| Crystal | Space group | Case | Functional | Result |
|---|---|---|---|---|
| α-aluminum(III) oxide | R-3c | Hf–Cl defect pair (HfAl–ClO), charge +1, spin 1/2, about C1 symmetry | PBEsol on HSE06 geometries | integrated spin density summed over all Al sites 0.07 electrons; integrated spin density summed over all Cl sites 0.07 electrons; integrated spin density summed over all Hf sites 0.58 electrons; integrated spin density summed over all O sites 0.28 electrons |
| wurtzite aluminium nitride | - | Zn–Y defect pair (ZnAl–YAl), charge 0, spin 1/2, about Cs symmetry | PBEsol on HSE06 geometries | integrated spin density summed over all Al sites 0.02 electrons; integrated spin density summed over all N sites 0.90 electrons; integrated spin density summed over all Y sites 0.03 electrons; integrated spin density summed over all Zn sites 0.05 electrons |